Calculated properties

At the PBE level, Ir4NiPd3Ge3Si5 (Pm, No. 6) (remark: doubtful: it includes the strain energy of another functional's geometry) shows a ΔE_f of -0.52 eV/atom. According to PBE, a neutral vacant Ge site (site 6 of 7) in ordered Si0.125Ge0.875 (Cm, No. 8) (32-atom cell) has an average DOS within approximately ±0.4 eV of the Fermi level of 0.153 states/eV per atom. At the PBEsol level, potassium silver gold phosphide (K4AgAuP2) (C2/m, No. 12) (remark: doubtful) shows a mean high-frequency relative permittivity of 7.115 and a n_avg (long-wavelength limit, mean over directions) of 2.667. According to PBEsol, Zr replacing Sn (next to 5 S and 1 Se) in a sheet of ordered SnS1.5Se0.5 (1 in 12) has an ionisation energy of 6.18 eV. At the LDA level, AgCu2 (P-3m1) shows an average DOS within approximately ±0.2 eV of the Fermi level of 0.291 states/eV per atom and a mean Fermi speed of 11.24 10⁵ m/s. According to LDA, the (100) facet of ordered Si0.5Sn0.5 (Pmma, No. 51) (12.4 Å film, hydrogen-capped) has an ionisation energy of 4.54 eV. According to PBE+D3(BJ), a two-dimensional crystal of NiPS3 (C2/m, No. 12) (1 layer) (remark: not the ground state) has an average DOS within approximately ±0.2 eV of the Fermi level of 0.227 states/eV per atom, a spin polarization near the Fermi level of -6.53 % and a largest atomic spin magnetic moment of 1.240 μ_B. At the r²SCAN level, the (110) surface of zircon-type LuVO4 (I41/amd) (5.0 Å film) shows an avg. NN distance r_NN of 1.787 angstrom, a height difference between the highest and lowest nuclei in the film of 4.472 angstrom and a shortest nearest-neighbor distance of 1.683 angstrom. At the SevenNet-l3i5+D3(BJ) (machine-learned potential) level, a sheet of MgSbS3 shows a frequency of the highest optical mode at Γ in the computed cell of 379.4 cm^-1. At the SCAN level, the (001) facet of rocksalt SnTe (Fm-3m, No. 225) (9.4 Å film) (remark: doubtful: it includes the strain energy of another functional's geometry) shows a specific surface energy of 0.25 J m-2. According to PBE, the (110) facet of titanium tantalum niobium carbide (TiTaNbC3) (I4mm, No. 107) (4.4 Å film) has a work function Φ of 3.42 eV. According to PET-OMat-S+D3(BJ) (machine-learned potential), scandium indium aluminum nitride (Sc2InAl3N6) (P31m, No. 157) has an average volume per atom of 12.5 Å^3/atom.